[r2SCAN+rVV10] Sr2Pd3Bi4 (I4/mmm): density = 9.30 g/cm³
[r2SCAN meta-GGA] Sc3ZrSi8 (Pmm2): states at the Fermi level per eV per atom of its element (Sc 3d) = 0.46, states at the Fermi level per eV per atom of its element (Zr 4d) = 0.41, states at the Fermi level per eV per atom of its element (Si 3p) = 0.19
[r2SCAN+SOC] monoclinic InK₂RbCl₄ (P2/m): valence spin splitting = 0.00 meV, valence spin splitting coefficient α = 0.00 eV Å, conduction spin splitting = 0.00 meV, conduction spin splitting coefficient α = 0.00 eV Å
[r2SCAN+rVV10] orthorhombic C₈H₁₂MnN₂O₄S (Pmc2₁): hole mass (along c) = 3.2 m_e
[r2SCAN+rVV10] trigonal Tl₁₂Cs₂O₇ (P-3): nearest neighbours (Tl–O) = 2.45 Å, nearest neighbours (Cs–O) = 3.00 Å
[r2SCAN+rVV10] Cu6TiNbTe8 (P-4m2): elastic constant (C11) = 59.3 GPa, elastic constant (C12) = 22.6 GPa, elastic constant (C13) = 22.5 GPa, elastic constant (C33) = 61.6 GPa, elastic constant (C44) = 20.2 GPa, elastic constant (C66) = 19.2 GPa
[r2SCAN meta-GGA] triclinic ScPSe₂S₂ (P-1): r2SCAN gap without the coupling = 1.38 eV
[r2SCAN meta-GGA] orthorhombic NbGe₂ (Fddd): reflectance (450 nm) = 51 %, reflectance (550 nm) = 55 %, reflectance (633 nm) = 56 %, reflectance (650 nm) = 56 %